With DFT (r2SCAN), we obtain for a Zn atom (bonded to 4 O; 2.80 Å from the defect) at an O vacancy (charge 0; the missing O was bonded to 2 In and 1 Zn; nearest metals In at 2.1 Å, In at 2.2 Å, Zn at 2.5 Å, Zn at 2.8 Å and Zn at 3.6 Å) in a-InGaZnO₄ (low density, 4.75 g/cc) (remark: such values missed their lab check; a learned potential made the glass) a ⁶⁷Zn quadrupole coupling C_Q (eQV_zz/h) of 31.2 MHz and an asymmetry parameter η of the electric field gradient tensor of 0.09.